When MgO2 (Pa-3) is measured, the density is 3.3 g/cm³. When MgO2 [Fm-3m] is calculated with GGA-PBE, the calculated density is 3.055 g/cm^3, the mean NN distance is 2.150 Å, the unit-cell parameter a is 4.965 Å and the min. NN distance for Mg is 2.150 Å.